First-principles data

hydroxyl-covered monoclinic HfO$_2$($\bar{1}$11) with OH densities of 2.3 nm⁻² (terminal) and 2.3 nm⁻² (bridging), surface Hf atom (bonded to 6 O, and to 2 F of the adsorbate; 2.0 Å below the adsorbate-free surface's top heavy atom) beside the adsorbed product of the step O-MoF5* + H2O → O-MoF4(OH)* + HF (earlier: MoF6 binds at O-H and loses F as HF), adsorbate coverage of 0.76 per nm² / r2SCAN+rVV10 (remark: the product may have lower forms) / minimum Hf–O bond length: 2.01 Å / longest Hf–O bond length: 2.28 Å / minimum Hf–F bond distance to the adsorbed species: 2.14 Å / largest Hf(surface)–F(adsorbate) bond distance: 2.40 Å